Relaxed structures from a DFT study of C on Ge's site next to interstitial F in Ge (Fd-3m); at the measured lattice

They can include metastable forms, forms that only their symmetry keeps from distorting, and reference structures, such as a clean host or a free molecule. Many lattices were held, and may come from another functional. Learned potentials proposed many of the starting structures, and made any amorphous part.

A supercell with the defect (1 C, 1 F and 63 Ge atoms, charge -1), relaxed in r2SCAN:
65
Lattice="-11.3141 0.0001 0 -0.0001 11.3155 0 0 0 -11.3156" pbc="T T T"
Ge -1.934 3.73 -10.802
Ge -10.788 6.159 -10.8
Ge -10.585 0.703 -10.592
Ge -4.927 0.729 -10.625
Ge -7.768 3.546 -10.618
Ge -4.927 6.389 -10.596
Ge -7.807 9.156 -10.599
Ge -2.13 9.221 -10.599
Ge -0.677 2.183 -9.254
Ge -9.249 4.936 -9.257
Ge -0.734 7.706 -9.266
Ge -6.352 2.132 -9.204
Ge -3.461 4.962 -9.222
Ge -6.363 7.775 -9.188
Ge -9.186 10.595 -9.185
Ge -3.537 10.63 -9.187
Ge -7.765 0.706 -7.779
Ge -2.105 0.738 -7.81
Ge -10.585 3.52 -7.774
Ge -4.927 3.552 -7.802
Ge -7.825 6.371 -7.816
Ge -2.116 6.359 -7.751
Ge -10.625 9.156 -7.814
Ge -4.948 9.199 -7.779
Ge -9.186 2.112 -6.351
Ge -3.537 2.116 -6.387
Ge -0.678 4.944 -6.358
Ge -6.392 4.954 -6.377
Ge -9.209 7.774 -6.368
Ge -3.53 7.79 -6.36
Ge -6.358 10.605 -6.361
Ge -0.718 10.601 -6.358
Ge -4.948 0.707 -4.956
Ge -2.13 3.526 -4.978
Ge -4.939 6.365 -4.955
Ge -7.788 9.195 -4.952
Ge -10.625 0.741 -4.913
Ge -7.807 3.527 -4.913
Ge -10.607 6.373 -4.925
Ge -2.109 9.145 -4.901
Ge -3.485 4.949 -3.551
Ge -6.363 2.116 -3.532
Ge -0.734 2.194 -3.463
Ge -9.242 4.948 -3.476
Ge -6.359 7.78 -3.536
Ge -9.209 10.612 -3.53
Ge -3.53 10.605 -3.546
Ge -0.73 7.683 -3.439
Ge -7.825 0.744 -2.127
Ge -2.116 0.68 -2.115
Ge -4.927 3.523 -2.146
Ge -7.773 6.358 -2.115
Ge -10.607 9.169 -2.129
Ge -4.939 9.198 -2.122
Ge -10.787 3.727 -1.916
Ge -2.021 6.111 -1.868
F -3.306 4.995 -0.756
Ge -9.248 2.185 -0.692
Ge -3.461 2.151 -0.717
C -0.648 4.948 -0.704
Ge -6.335 4.955 -0.712
Ge -9.242 7.719 -0.704
Ge -3.485 7.794 -0.706
Ge -6.392 10.62 -0.71
Ge -0.678 10.602 -0.7

A supercell with the defect (1 C, 1 F and 63 Ge atoms, charge -1), relaxed in HSE06:
65
Lattice="-11.3141 0.0001 0 -0.0001 11.3155 0 0 0 -11.3156" pbc="T T T"
Ge -1.931 3.735 -10.807
Ge -10.794 6.153 -10.807
Ge -10.591 0.706 -10.597
Ge -4.927 0.724 -10.62
Ge -7.77 3.542 -10.614
Ge -4.928 6.384 -10.598
Ge -7.81 9.154 -10.601
Ge -2.124 9.219 -10.601
Ge -0.68 2.187 -9.258
Ge -9.252 4.938 -9.261
Ge -0.728 7.705 -9.268
Ge -6.353 2.128 -9.2
Ge -3.462 4.957 -9.224
Ge -6.362 7.775 -9.191
Ge -9.189 10.597 -9.191
Ge -3.533 10.624 -9.188
Ge -7.773 0.706 -7.779
Ge -2.105 0.736 -7.809
Ge -10.591 3.525 -7.777
Ge -4.927 3.547 -7.797
Ge -7.824 6.368 -7.817
Ge -2.12 6.361 -7.756
Ge -10.621 9.155 -7.814
Ge -4.95 9.197 -7.779
Ge -9.189 2.119 -6.354
Ge -3.533 2.116 -6.381
Ge -6.389 4.953 -6.374
Ge -0.681 4.95 -6.363
Ge -9.202 7.776 -6.369
Ge -3.532 7.789 -6.36
Ge -6.359 10.608 -6.365
Ge -0.715 10.6 -6.357
Ge -4.95 0.707 -4.954
Ge -2.124 3.529 -4.976
Ge -4.936 6.362 -4.95
Ge -7.781 9.195 -4.951
Ge -10.621 0.741 -4.912
Ge -7.809 3.529 -4.911
Ge -10.607 6.375 -4.93
Ge -2.11 9.143 -4.899
Ge -6.362 2.12 -3.531
Ge -0.728 2.196 -3.462
Ge -9.247 4.95 -3.475
Ge -3.479 4.948 -3.544
Ge -6.356 7.778 -3.534
Ge -9.201 10.613 -3.532
Ge -3.532 10.605 -3.545
Ge -0.727 7.682 -3.438
Ge -7.824 0.745 -2.125
Ge -2.12 0.684 -2.118
Ge -4.928 3.526 -2.141
Ge -7.777 6.359 -2.115
Ge -10.607 9.173 -2.132
Ge -4.935 9.193 -2.118
Ge -10.794 3.734 -1.911
Ge -2.012 6.106 -1.863
F -3.307 4.994 -0.752
Ge -9.251 2.189 -0.695
Ge -3.462 2.153 -0.712
C -0.653 4.946 -0.703
Ge -6.34 4.954 -0.711
Ge -9.247 7.718 -0.706
Ge -3.478 7.787 -0.704
Ge -6.39 10.617 -0.709
Ge -0.681 10.606 -0.706

A supercell with the defect (1 C, 1 F and 63 Ge atoms, charge -1), relaxed in PBEsol:
65
Lattice="-11.3141 0.0001 0 -0.0001 11.3155 0 0 0 -11.3156" pbc="T T T"
Ge -1.923 3.738 -10.809
Ge -10.797 6.152 -10.807
Ge -10.589 0.704 -10.597
Ge -4.927 0.725 -10.623
Ge -7.771 3.543 -10.615
Ge -4.924 6.381 -10.599
Ge -7.807 9.151 -10.6
Ge -2.125 9.22 -10.6
Ge -0.676 2.189 -9.26
Ge -9.255 4.939 -9.263
Ge -0.73 7.703 -9.269
Ge -6.353 2.129 -9.202
Ge -3.457 4.956 -9.224
Ge -6.358 7.772 -9.191
Ge -9.187 10.596 -9.191
Ge -3.535 10.626 -9.188
Ge -7.77 0.706 -7.779
Ge -2.105 0.738 -7.811
Ge -10.588 3.525 -7.775
Ge -4.928 3.55 -7.798
Ge -7.828 6.37 -7.82
Ge -2.119 6.36 -7.752
Ge -10.623 9.155 -7.816
Ge -4.949 9.197 -7.78
Ge -9.186 2.118 -6.352
Ge -3.534 2.116 -6.383
Ge -0.678 4.949 -6.36
Ge -6.393 4.955 -6.376
Ge -9.204 7.777 -6.369
Ge -3.532 7.79 -6.36
Ge -6.357 10.608 -6.365
Ge -0.716 10.601 -6.358
Ge -4.949 0.708 -4.955
Ge -2.125 3.528 -4.977
Ge -4.937 6.361 -4.951
Ge -7.782 9.195 -4.952
Ge -10.622 0.743 -4.912
Ge -7.806 3.527 -4.909
Ge -10.605 6.374 -4.927
Ge -2.11 9.142 -4.898
Ge -6.358 2.119 -3.528
Ge -0.73 2.197 -3.46
Ge -9.246 4.945 -3.473
Ge -3.477 4.95 -3.543
Ge -6.357 7.778 -3.534
Ge -9.203 10.613 -3.533
Ge -3.532 10.604 -3.545
Ge -0.731 7.68 -3.437
Ge -7.828 0.748 -2.127
Ge -2.119 0.681 -2.117
Ge -4.924 3.527 -2.137
Ge -7.777 6.357 -2.114
Ge -10.606 9.171 -2.131
Ge -4.937 9.193 -2.118
Ge -10.796 3.734 -1.91
Ge -2.008 6.108 -1.864
Ge -9.254 2.192 -0.695
Ge -3.456 2.154 -0.712
Ge -6.34 4.954 -0.71
F -3.333 4.991 -0.749
C -0.653 4.95 -0.706
Ge -9.247 7.717 -0.702
Ge -3.477 7.786 -0.706
Ge -6.393 10.618 -0.711
Ge -0.678 10.604 -0.705

A supercell with the defect (1 C, 1 F and 63 Ge atoms, charge -1), relaxed in RPBE:
65
Lattice="-11.3141 0.0001 0 -0.0001 11.3155 0 0 0 -11.3156" pbc="T T T"
Ge -1.922 3.73 -10.801
Ge -10.795 6.156 -10.806
Ge -10.588 0.704 -10.598
Ge -4.928 0.724 -10.624
Ge -7.771 3.543 -10.615
Ge -4.929 6.385 -10.594
Ge -7.808 9.153 -10.601
Ge -2.124 9.22 -10.6
Ge -0.676 2.185 -9.256
Ge -9.254 4.941 -9.263
Ge -0.728 7.703 -9.268
Ge -6.353 2.129 -9.201
Ge -3.459 4.954 -9.221
Ge -6.362 7.776 -9.188
Ge -9.188 10.597 -9.19
Ge -3.535 10.626 -9.188
Ge -7.77 0.707 -7.78
Ge -2.103 0.738 -7.811
Ge -10.587 3.526 -7.775
Ge -4.929 3.551 -7.797
Ge -7.828 6.369 -7.819
Ge -2.119 6.361 -7.751
Ge -10.624 9.155 -7.816
Ge -4.948 9.199 -7.779
Ge -9.187 2.117 -6.353
Ge -3.535 2.116 -6.382
Ge -0.678 4.949 -6.36
Ge -6.394 4.954 -6.375
Ge -9.203 7.778 -6.369
Ge -3.533 7.79 -6.359
Ge -6.357 10.608 -6.365
Ge -0.715 10.601 -6.358
Ge -4.948 0.707 -4.956
Ge -2.124 3.528 -4.977
Ge -4.937 6.36 -4.95
Ge -7.78 9.195 -4.952
Ge -10.624 0.743 -4.913
Ge -7.807 3.528 -4.91
Ge -10.602 6.374 -4.93
Ge -2.109 9.143 -4.899
Ge -6.361 2.116 -3.532
Ge -0.727 2.196 -3.46
Ge -9.246 4.943 -3.474
Ge -3.476 4.952 -3.542
Ge -6.357 7.777 -3.533
Ge -9.202 10.613 -3.535
Ge -3.533 10.603 -3.545
Ge -0.724 7.686 -3.442
Ge -7.828 0.747 -2.126
Ge -2.118 0.68 -2.118
Ge -4.929 3.522 -2.141
Ge -7.778 6.358 -2.115
Ge -10.602 9.173 -2.131
Ge -4.937 9.193 -2.117
Ge -10.794 3.733 -1.913
Ge -1.996 6.124 -1.88
Ge -3.458 2.149 -0.709
Ge -9.254 2.191 -0.698
Ge -6.343 4.954 -0.71
F -3.351 4.985 -0.741
C -0.653 4.951 -0.707
Ge -9.247 7.717 -0.7
Ge -3.476 7.786 -0.708
Ge -6.394 10.617 -0.711
Ge -0.678 10.604 -0.705
